A Zn atom (bonded to 4 O; 3.00 Å from the defect) at an O vacancy holding one H (charge -1; as H on metal; the missing O was bonded to 3 In; nearest metals In at 1.6 Å, In at 1.9 Å, In at 2.1 Å, Zn at 3.0 Å and Zn at 3.3 Å) in amorphous InGaZnO4 of low density (4.75 g/cm³) was studied in r2SCAN (remark: such values missed their lab check; a learned potential made the glass; it may ionize in a larger cell; metals trap two of the electrons, and in HSE06 such forms are almost never as stable as charge +1), where its ⁶⁷Zn C_Q equals 26.7 MHz and its EFG asymmetry parameter η equals 0.39.